Calculated properties

We ran DFT (r2SCAN) on an O atom (bonded to 2 Ga and 1 Zn; 3.77 Å from the defect) at interstitial H (charge +1; as a hydroxyl; nearest metals Zn at 2.5 Å, In at 2.6 Å, Zn at 2.6 Å, Ga at 2.7 Å and Zn at 2.9 Å) in a-InGaZnO₄ at a low density of 5.53 g/cm³ (remark: not checked against measurements; a learned potential made the glass; the structure isn't a minimum in HSE06; includes a lasting rearrangement of the glass; without the cell's charged background, about 0.2 eV higher per unit of positive charge; with the core hole its sign may differ) and found that its initial-state O 1s core-level binding energy shift relative to the O average in the defect-free film is -0.14 eV and its initial-state ΔBE(O 1s) vs. the same atom without the defect is -0.13 eV.